First-principles data

| Compound | Case | Theory | Remark | Result |
|---|---|---|---|---|
| bare silicon (111) in the adatom and rest-atom (2×2) reconstruction | surface Si atom (bonded to 3 Si, and to Cl of the adsorbate; 0.2 Å above the adsorbate-free surface's top heavy atom) beside reacted SiCl4 (split into Cl3Si (on Si) and Cl (on Si)), adsorbate coverage of 0.65 per nm² | r²SCAN ΔSCF on r²SCAN+rVV10 geometries | its lab check passed, but had no case like this; the real surface's full reconstruction is left out; other products may be lower | Si 2p3/2 core ionization energy (relative to the vacuum level of the surface with no adsorbate, calibrated using one experimental peak) 105.09 eV; Si 2p3/2 core-level shift with respect to the substrate line 1.02 eV; initial-state contribution to the Si 2p3/2 core-level shift relative to the substrate peak 1.01 eV; screening component of the substrate-referenced silicon 2p3/2 binding-energy shift 0.01 eV |
| chlorine-passivated Si₀.₅Ge₀.₅(100)-2×1 surface (one Cl on each dimer atom) | surface Si atom (bonded to Cl and 2 Ge, and to O of the adsorbate; 1.7 Å below the adsorbate-free surface's top heavy atom) beside reacted N2O (split into N2 (with no bond to the surface) and O (on Si)), adsorbate coverage of 0.82 per nm² | PBEsol ΔSCF on r²SCAN+rVV10 geometries | one random arrangement of the alloy; other products may be lower | Si 2p3/2 core ionization energy (relative to the vacuum level of the surface with no adsorbate, calibrated using one experimental peak) 106.77 eV; Si 2p3/2 core-level shift with respect to the substrate line 1.41 eV |
| bare Mo(110) | Si atom (bonded to 4 Mo of the surface) of reacted SiI4 (split into Si (on Mo) and 4 × I (on Mo)), coverage 0.89 per nm² | r²SCAN ΔSCF on r²SCAN+rVV10 geometries | its lab check passed, but had no case like this; other products may be lower | Si 2p3/2 BE (vs. EF, one-point calibration to experiment) 98.10 eV |
| bare β-Si3N4(10-10) | surface Si atom (bonded to 3 N, and to C of the adsorbate; 0.5 Å above the adsorbate-free surface's top heavy atom; one of 2 alike) beside reacted InMe3 (split into CH3In (on N) and 2 × CH3 (on Si)), coverage 0.76 per nm² | r²SCAN ΔSCF on r²SCAN+rVV10 geometries | its lab check passed, but had no case like this; other products may be lower | Si 2p3/2 core ionization energy (relative to the vacuum level of the surface with no adsorbate, calibrated using one experimental peak) 107.44 eV; Si 2p3/2 core-level shift with respect to the substrate line 0.05 eV; initial-state contribution to the Si 2p3/2 core-level shift relative to the substrate peak -0.10 eV; screening component of the substrate-referenced silicon 2p3/2 binding-energy shift 0.15 eV |
| bare CoSi₂(111) slab whose topmost trilayer is Si–Co–Si | surface Si atom (bonded to 4 Co and 2 Si, and to Ru of the adsorbate; 1.5 Å below the adsorbate-free surface's top heavy atom) beside reacted RuO4 (split into O3Ru (on Co and Si) and O (on Co and Si)), adsorbate coverage of 0.91 per nm² | RPBE ΔSCF on r²SCAN+rVV10 geometries | its lab check passed, but had no case like this; other products may be lower | Si 2p3/2 BE (vs. EF, one-point calibration to experiment) 99.68 eV; Si 2p3/2 core-level shift with respect to the substrate line 0.18 eV |
| bare 4H-SiC(112̄0) | surface Si atom (bonded to 3 C, and to N of the adsorbate; 0.1 Å below the adsorbate-free surface's top heavy atom) beside reacted SiMe3(NMe2) (split into C4H12NSi (on C and Si) and CH3 (on Si)), adsorbate coverage of 0.93 per nm² | r²SCAN ΔSCF on r²SCAN+rVV10 geometries | its lab check passed, but had no case like this; other products may be lower | Si 2p3/2 core ionization energy (relative to the vacuum level of the surface with no adsorbate, calibrated using one experimental peak) 105.65 eV; Si 2p3/2 core-level shift with respect to the substrate line 0.12 eV; initial-state contribution to the Si 2p3/2 core-level shift relative to the substrate peak -0.05 eV; screening component of the substrate-referenced silicon 2p3/2 binding-energy shift 0.17 eV |
| amorphous SiO₂ with 4.1 F atoms/nm² | surface Si atom (bonded to F and 3 O, and to N of the adsorbate; 1.4 Å below the adsorbate-free surface's top heavy atom) beside intact adsorbed 1,2,4-triazole, adsorbate coverage of 0.69 per nm² | r²SCAN ΔSCF on r²SCAN+rVV10 geometries | its lab check passed, but had no case like this; one small patch, and a learned potential made the glass; the surface is metastable, as it has a lower form | Si 2p3/2 core ionization energy (relative to the vacuum level of the surface with no adsorbate, calibrated using one experimental peak) 109.54 eV; Si 2p3/2 core-level shift with respect to the substrate line 0.03 eV; initial-state contribution to the Si 2p3/2 core-level shift relative to the substrate peak 0.07 eV; screening component of the substrate-referenced silicon 2p3/2 binding-energy shift -0.04 eV |